formula; symmetry; system; observed; functional; remark; result
Ca5P8; C2/m; -; -; HSE06; -; calculated bandgap energy 1.91 eV
Ni2Pt2Co3Mn; P-4m2; under 8 GPa; -; MS-B86bl; -; magnetic moment per atom 1.40 μB/atom
Zn7Cu; R-3m; -; -; PBEsol; -; atomic volume 13.6 Å³/atom
SnCoLa2; Pnma; -; -; r²SCAN; -; "DOS within ~0.4 eV of EF 0.760 states/eV per atom; spin polarization near the Fermi level -16.08 %; highest spin magnetic moment among all atomic sites 1.275 μB"
ordered TaW0.5Mo0.5Se4; P-6m2; -; -; r²SCAN+D3(BJ); -; formation energy -0.79 eV/atom
Mn2NbTe6; C2/m; (010) biaxial strain, ε∥ = +1.6%, ε⊥ = 0; -; PBEsol+DMFT; -; "maximum long-time d-shell magnetic moment in the paramagnetic phase 2.933 μB; largest instantaneous d-electron local moment 3.224 μB"
Sn2As3O10; Cm; using the Sn2P3O10 cell parameters; -; r²SCAN; -; calculated bandgap energy 0.00 eV
CuHg2GaS4; Aem2; -; -; SevenNet-l3i5 (machine-learned potential); -; "VRH shear modulus G 19.27 GPa; aggregate Young's modulus Y (VRH) 52.20 GPa; highest Γ-point phonon frequency of the simulation cell 328.8 cm^-1; ΔE relative to the I-4 configuration 11.51 meV per atom; polycrystalline Poisson's ratio ν (Hill average) 0.354; longitudinal wave velocity of the polycrystalline aggregate 3.757 km/s"
In3Ti5; Cmmm; -; -; PET-OMat-S (machine-learned potential); -; lowest ω_opt(Γ) (< 0 if imaginary) 84.03 cm^-1
SnSr2S3; C2/c; -; -; HSE06; doubtful; orientationally averaged effective hole mass (harmonic average) 0.529 m0
Na2SiAsP; Ima2; -; -; r²SCAN; -; orientationally averaged effective hole mass (harmonic average) 1.178 m0
HgZn2Cd2STe4; P1; -; -; B1WC; -; calculated bandgap energy 1.28 eV
WTiS3Se; P3m1; -; -; GFN1-xTB (tight binding); doubtful: it relaxed to a cell whose proportions differ from the given one's by over 8%; calculated bandgap energy 0.00 eV
HfCaSiO5; C2/c; -; -; r²SCAN; doubtful; orientationally averaged effective hole mass (harmonic average) 1.340 m0
GaNi2PtSc4; R-3m; -; -; SCAN+rVV10; -; formation energy -0.84 eV/atom
C4H11NO2; P2_1/c; under 3 GPa; -; r²SCAN+D3(BJ); without LO-TO splitting; top zone-centre optical mode 3513 cm^-1
CaTiO3 (calcium titanium trioxide); P4/mbm; -; CaTiO3 (Pnma): formation enthalpy = -1658.5 kJ/mol (298 K); MACE-MPA-0 (machine-learned potential); -; formation energy -3.27 eV/atom
Ni2Cu2PtFe2; C2/m; -; -; EAM (force field); -; lowest ω_opt(Γ) (< 0 if imaginary) 102.0 cm^-1
AlInSe2; R3m; -; -; PET-OMAD-S (machine-learned potential); -; lowest ω_opt(Γ) (< 0 if imaginary) 41.08 cm^-1
In2Co2Y3La; Cm; (001) biaxial strain, ε∥ = +2%, ε⊥ = 0; -; r²SCAN; -; "DOS within ~0.2 eV of EF 0.616 states/eV per atom; strain energy 7.870 meV per atom; average of the two in-plane principal stresses (tension taken as positive) 2.552 GPa"
TiZnCu2S2Se2; C2; -; -; optPBE-vdW; doubtful: it includes the strain energy of another functional's geometry; ΔE relative to the Fmm2 configuration -0.867 meV per atom
TiReFe4; F-43m; -; -; PET-OMat-S (machine-learned potential); -; "longitudinal wave velocity of the polycrystalline aggregate 5.227 km/s; transverse wave speed cT in a polycrystalline solid 2.856 km/s; θD from elastic constants 411.4 K"
MnOsSi2; P21; -; -; r²SCAN; doubtful; spin polarization near the Fermi level -59.08 %
ordered In0.5Al0.5Se0.25S0.75; C2/m; -; -; LDA; -; DOS within ~0.4 eV of EF 0.081 states/eV per atom
Ni2MgTe3; P6_322; (0001)-plane biaxial strain: -0.8%; -; PET-OMat-S (machine-learned potential); -; "strain energy 0.727 meV per atom; average of the two in-plane principal stresses (tension taken as positive) -0.665 GPa"
ordered ZrS0.2Se1.8; P3m1; -; -; rVV10; doubtful: the gap is so narrow that the bands may be inverted; electron band mass 0.49 m0
RhMnNi2Se8; C2/m; at 4 GPa; -; r²SCAN+rVV10; not the ground state; magnetic moment per atom 0.23 μB/atom
CuGe2O5; P-1; -; -; r²SCAN; -; highest spin magnetic moment among all atomic sites 0.684 μB
SnZrLaKO6; I-4; (110)-plane biaxial strain: -2%; -; r²SCAN; doubtful; orientationally averaged effective hole mass (harmonic average) 1.681 m0
Ta2HgO6; P4_2/mnm; (001) biaxial strain, ε∥ = +3%, ε⊥ = 0; -; HSE06; -; "mean NN distance 2.047 Å; minimum first-shell distance around Ta 2.001 Å; longest Ta bond length in the first coordination shell 2.029 Å"
Ga2HfFeMn; I-4m2; using the MnFeHfSi2 cell parameters; -; PBEsol; -; magnetic moment per atom 0.67 μB/atom
CoPt4CrP; P4/mmm; -; -; HSE06; doubtful; formation energy -0.51 eV/atom